{"formula": "RbRuO3", "sg": "P21/c", "case": "on the lattice of KRuO3", "xc": "r2SCAN0", "remark": "doubtful", "largest spin moment on one atom [μB]": 0.672}
{"formula": "Ta2VO6", "sg": "P42/mnm", "case": "+1% biaxial strain in the (100) plane", "xc": "mBEEF", "remark": "not the ground state", "largest spin moment on one atom [μB]": 2.535, "energy relative to the unstrained cell [meV/atom]": 2.143, "mean in-plane stress, positive in tension [GPa]": 2.998}
{"formula": "CuK2C2O6", "sg": "Fdd2, no. 43", "case": "at 6 GPa", "xc": "DFT (PBEsol)", "largest spin moment on one atom [μB]": 0.588}
{"formula": "MnMg7O8", "sg": "P4/mmm, no. 123", "case": "-0.5% uniaxial strain along [110]", "xc": "r2SCAN meta-GGA", "largest spin moment on one atom [μB]": 4.499, "median energy of the optical transitions [eV]": 11.95, "energy relative to the unstrained cell [meV/atom]": 0.279, "uniaxial stress, positive in tension [GPa]": -1.582}
{"formula": "ZrNiLa2O6", "sg": "R-3, no. 148", "case": "on the lattice of La2NiTiO6", "xc": "HSE06 hybrid DFT", "largest spin moment on one atom [μB]": 1.718}
{"formula": "MnCu2SiS3Se", "sg": "Cm, no. 8", "case": "at 7.5 GPa", "xc": "PBEsol+SOC", "largest spin moment on one atom [μB]": 4.116, "largest orbital moment on one atom, in size [μB]": 0.005}
{"formula": "AgV2O6", "sg": "P-1, no. 2", "xc": "r2SCAN meta-GGA", "largest spin moment on one atom [μB]": 0.471}
{"formula": "Ba2MnGa2O6", "sg": "R-3m", "case": "at 5 GPa", "xc": "TASK", "largest spin moment on one atom [μB]": 3.224}